Simulation summary

SnF₂ (Fdd2)
functional: DD-r2SCANH with spin-orbit coupling
excess of the smallest direct bandgap over the fundamental bandgap at the DD-r2SCANH level: 0.51 eV

Mn2SbTe (P-6m2)
functional: r2SCAN
atomic volume: 23.4 Å³ per atom

spinel MgRh₂O₄
functional: r2SCAN
calculated smallest valence-to-conduction band separation at the same k-point: 1.59 eV

Ba₂SnSb₂ (Immm)
functional: r2SCAN+rVV10
density ρ: 5.93 g/cm³
energy above the lowest-energy combination of other phases: 36 meV per atom
E_coh: 3.66 eV/atom
Fermi-level density of states: 0.40 per eV per atom

Pr₂Ta₂O₇Cl₂ (C2/m)
functional: r2SCAN, of the electrons alone, at long wavelengths
index of refraction (n): 2.128
Δn: 0.077

CaHSeI (Pnma)
functional: r2SCAN+rVV10
density ρ: 3.61 g/cm³
energy above the lowest-energy combination of other phases: 4 meV per atom
E_coh: 3.45 eV/atom

Mg4Se3S (R3m)
functional: r2SCAN, static, by perturbation theory
static SHG d_max (parallel polarizations): 3.24 pm/V
static powder d_eff: 2.35 pm/V

LaH4 (I4/mmm)
functional: r2SCAN+rVV10
density ρ: 5.16 g/cm³
energy above the lowest-energy combination of other phases: 255 meV per atom
E_coh: 3.02 eV/atom
Fermi-level density of states: 0.25 per eV per atom

double perovskite Ba₂ScTaO₆, temperature: 300
functional: r2SCAN
lattice thermal conductivity κL in the c direction at room temperature from the phonon BTE with the r2SCAN functional: 7.82 W/m·K

CaPdF4 (I41/a), temperature: 300
functional: Boltzmann equation in PET-MAD (on a structure that the potential relaxed and DFT didn't)
MLIP-BTE mean free path Λ50 at 50% thermal conductivity accumulation at room temperature: 5.5 nm

Th₂SnPo (P6̄m2)
functional: r2SCAN
ΔEf: -0.69 eV/atom

V₃Re₄Si (R3̄m)
functional: r2SCAN
ΔEf: -0.42 eV/atom